Calculated properties

With DFT-r2SCAN, we obtain for MgZnSi₂O₆ (space group C2/c, no. 15) a nearest-neighbour Si–O distance of 1.61 Å, a nearest-neighbour Zn–O distance of 1.93 Å and a nearest-neighbour Mg–O distance of 2.03 Å. With DFT-r2SCAN, we obtain for Sc2CuAl3 (space group R-3m) a nearest-neighbour Cu–Al distance of 2.59 Å and a nearest-neighbour Sc–Al distance of 3.02 Å. Calculations on BaSn4 (space group I4/mmm) with DFT-r2SCAN yield a smallest tin–tin separation d_min of 2.93 Å and a nearest-neighbour Ba–Sn distance of 3.70 Å. With r²SCAN+U, we obtain for Cu₂CrO₄ (space group Fd3̄m, no. 227) a nearest-neighbour Cr–O distance of 1.78 Å and a nearest-neighbour Cu–O distance of 2.07 Å. With r²SCAN+rVV10, we obtain for La₅Sn₂NTe (space group P4/mmm, no. 123) a nearest-neighbour La–N distance of 2.44 Å, a nearest-neighbour La–Te distance of 3.13 Å and a nearest-neighbour La–Sn distance of 3.41 Å. With DFT-r2SCAN, we obtain for CaLa₂Sn₉ (space group P4/mmm, no. 123) a nearest-neighbour Ca–Sn distance of 3.33 Å, a smallest tin–tin separation d_min of 3.33 Å and a nearest-neighbour La–Sn distance of 3.38 Å. With DFT-r2SCAN, we obtain for Na₂Y₃(TeO₃)₄Cl₃ (space group C2/c, no. 15) a nearest-neighbour Te–O distance of 1.87 Å, a nearest-neighbour Na–O distance of 2.26 Å, a nearest-neighbour Y–O distance of 2.30 Å and a nearest-neighbour Na–Cl distance of 2.92 Å. Calculations on Fe(PO4)F (space group C2/c) with r²SCAN+U yield a nearest-neighbour P–O distance of 1.52 Å, a nearest-neighbour Fe–O distance of 1.92 Å and a nearest-neighbour Fe–F distance of 1.95 Å. Calculations on TaCoB₂ (space group Pnma, no. 62) with DFT-r2SCAN yield a smallest boron–boron separation d_min of 1.85 Å, a nearest-neighbour Co–B distance of 1.99 Å and a nearest-neighbour Ta–B distance of 2.39 Å. With DFT-r2SCAN, we obtain for Sr5Pb3 (space group I4/mcm) a smallest lead–lead separation d_min of 3.06 Å and a nearest-neighbour Sr–Pb distance of 3.38 Å. Calculations on DySbI₆ (space group C2, no. 5) with r²SCAN+rVV10 yield a nearest-neighbour Dy–I distance of 3.02 Å and a nearest-neighbour Sb–I distance of 3.02 Å. Calculations on Gd₃SnO (space group Pm3̄m, no. 221) with DFT-r2SCAN yield a nearest-neighbour Gd–O distance of 2.42 Å and a nearest-neighbour Gd–Sn distance of 3.42 Å. With DFT-r2SCAN, we obtain for BaAg2GeF8 (space group P2/m) a nearest-neighbour Ge–F distance of 1.80 Å, a nearest-neighbour Ag–F distance of 2.36 Å and a nearest-neighbour Ba–F distance of 2.64 Å. Calculations on SO2ClF (space group Pca21) with r²SCAN+rVV10 yield a nearest-neighbour S–O distance of 1.42 Å, a nearest-neighbour S–F distance of 1.55 Å and a nearest-neighbour S–Cl distance of 1.99 Å. With DFT-r2SCAN, we obtain for Ca2Ag3F7 (space group Cmc21) a nearest-neighbour Ca–F distance of 2.23 Å and a nearest-neighbour Ag–F distance of 2.28 Å. With DFT-r2SCAN, we obtain for K₂GdIrO₆ (space group Fm3̄m, no. 225) a nearest-neighbour Ir–O distance of 1.89 Å, a nearest-neighbour Gd–O distance of 2.26 Å and a nearest-neighbour K–O distance of 2.94 Å.